Mg3CdZn2S6 (P3m1) by LDA (remark: doubtful: it includes the strain energy of another functional's geometry) => formation energy -1.14 eV per atom
trigonal Zr3PtSe8 (P-3m1) by LDA (remark: doubtful: it includes the strain energy of another functional's geometry) => formation energy -1.10 eV per atom
tetragonal La4CuAl (P4/mmm) by PBEsol => formation energy -0.12 eV per atom
trigonal IrPt2 (P-3m1) by r2SCAN => formation energy 0.06 eV per atom